Simulation summary

## In-Ga-Zn oxide (amorphous, 1:1:2 metal atomic ratio), Zn atom (bonded to 4 O; 3.30 Å from the defect) at interstitial H (charge -1; as a hydroxyl; nearest metals Zn at 2.4 Å, Zn at 2.5 Å, Zn at 2.6 Å, Zn at 2.7 Å and In at 2.8 Å)
HSE06 on r²SCAN geometries results
remark: such values missed their lab check; a learned potential made the glass; it may ionize in a larger cell; metals trap two of the electrons, and in HSE06 such forms are almost never as stable as charge +1
electric quadrupole interaction constant C_Q(⁶⁷Zn): -20.3 MHz

## amorphous Ga-Zn-O with Ga:Zn = 2:1, Zn atom (bonded to 4 O; 3.40 Å from the defect) at interstitial H (charge -1; as H on metal; nearest metals Ga at 1.6 Å, Ga at 2.0 Å, Ga at 2.5 Å, Ga at 3.1 Å and Zn at 3.4 Å)
r²SCAN results
remark: such values missed their lab check; a learned potential made the glass; usually not the lowest form at this charge; the sign means little, as η is near 1
electric quadrupole interaction constant C_Q(⁶⁷Zn): -21.9 MHz
asymmetry parameter of the nuclear quadrupole interaction: 0.93